Simulation summary

At the r2SCAN meta-GGA level, glassy Ge0.42As0.15Sb0.12Se0.31 (remark: a learned potential made the glass) shows an εs of 21.2.

At the r2SCAN meta-GGA level, glassy Nb0.6La0.4O2.1 (remark: a learned potential made the glass) shows an εs of 24.1.

According to r2SCAN meta-GGA, amorphous Zn38Sn33In29 oxide (remark: a learned potential made the glass) has an εs of 15.2.

At the r2SCAN meta-GGA level, glassy Al0.54Hf0.24Zr0.22O1.73 (remark: a learned potential made the glass) shows an εs of 14.3.

At the r2SCAN meta-GGA level, amorphous Hf55Al45 oxynitride with 28% N (remark: a learned potential made the glass) shows an εs of 18.4.

At the r2SCAN meta-GGA level, glassy Ge0.34As0.21Se0.45 (remark: a learned potential made the glass) shows an εs of 13.1.

At the r2SCAN meta-GGA level, glassy Hf0.85Ti0.15O2 (remark: a learned potential made the glass) shows an εs of 20.2.

According to r2SCAN meta-GGA, amorphous Sn70Al16W14 oxide (remark: a learned potential made the glass) has an εs of 14.4.

According to r2SCAN meta-GGA, glassy Al0.45Si0.32Na0.23O1.43 (remark: a learned potential made the glass) has an εs of 6.28.

According to r2SCAN meta-GGA, glassy Si0.7P0.3O2.15 (remark: a learned potential made the glass) has an εs of 4.37.

At the r2SCAN meta-GGA level, amorphous Sn41Zn39Ga20 oxide (remark: a learned potential made the glass) shows an εs of 13.8.

According to r2SCAN meta-GGA, glassy zirconium hafnium oxynitride (Hf/(Zr+Hf) = 0.08, N/(N+O) = 0.08) (remark: a learned potential made the glass) has an εs of 25.9.

At the r2SCAN meta-GGA level, glassy zirconium lanthanum oxynitride (La/(Zr+La) = 0.08, N/(N+O) = 0.42) (remark: a learned potential made the glass) shows an εs of 27.6.

At the r2SCAN meta-GGA level, glassy Ge0.16Te0.52Se0.32 (remark: a learned potential made the glass) shows an εs of 22.2.

At the r2SCAN meta-GGA level, amorphous Ga52Sn29Si19 oxide (remark: a learned potential made the glass) shows an εs of 10.2.

At the r2SCAN meta-GGA level, glassy Ge0.19As0.17Se0.64 (remark: a learned potential made the glass) shows an εs of 8.71.

At the r2SCAN meta-GGA level, amorphous Hf52La31Ti17 oxide (remark: a learned potential made the glass) shows an εs of 22.3.

According to r2SCAN meta-GGA, glassy In0.35Sn0.3Al0.2Ga0.15O1.65 (remark: a learned potential made the glass) has an εs of 13.0.

According to r2SCAN meta-GGA, glassy silicon yttrium magnesium aluminum oxynitride (Y/(Si+Y+Mg+Al) = 0.21, Mg/(Si+Y+Mg+Al) = 0.17, Al/(Si+Y+Mg+Al) = 0.1, N/(N+O) = 0.2) (remark: a learned potential made the glass) has an εs of 10.1.

According to r2SCAN meta-GGA, glassy La0.53Zr0.4Ge0.07O1.735 (remark: a learned potential made the glass) has an εs of 24.1.

At the r2SCAN meta-GGA level, glassy silicon strontium oxynitride (Sr/(Si+Sr) = 0.32, N/(N+O) = 0.68) (remark: a learned potential made the glass) shows an εs of 9.92.

According to r2SCAN meta-GGA, glassy Sn0.77Ga0.14Hf0.09O1.93 (remark: a learned potential made the glass) has an εs of 15.7.

At the r2SCAN meta-GGA level, glassy As0.33Sb0.31Se0.1S0.26 (remark: a learned potential made the glass) shows an εs of 22.1.

According to r2SCAN meta-GGA, glassy Hf0.54Zr0.32La0.14O1.93 (remark: a learned potential made the glass) has an εs of 20.4.

According to r2SCAN meta-GGA, a-Y2O3-Nb2O5-Al2O3-La2O3 (22 mol% Nb2O5, 20 mol% Al2O3 and 8 mol% La2O3, balance Y2O3) (remark: a learned potential made the glass) has an εs of 20.6.

According to r2SCAN meta-GGA, amorphous In19Si17Se64 (remark: a learned potential made the glass) has an εs of 10.4.

According to r2SCAN meta-GGA, glassy Ba0.34Zr0.08Te0.58O1.66 (remark: a learned potential made the glass) has an εs of 15.0.

At the r2SCAN meta-GGA level, glassy Si0.7Ca0.3O1.7 (remark: a learned potential made the glass) shows an εs of 6.29.

At the r2SCAN meta-GGA level, glassy Si0.71Y0.29O1.855 (remark: a learned potential made the glass) shows an εs of 7.39.

At the r2SCAN meta-GGA level, glassy Ti0.49Te0.51O2 (remark: a learned potential made the glass) shows an εs of 21.9.

According to r2SCAN meta-GGA, glassy Ta0.79Si0.16Nb0.05O2.42 (remark: a learned potential made the glass) has an εs of 15.4.

According to r2SCAN meta-GGA, glassy Ge0.27Te0.73 (remark: a learned potential made the glass) has an εs of 26.3.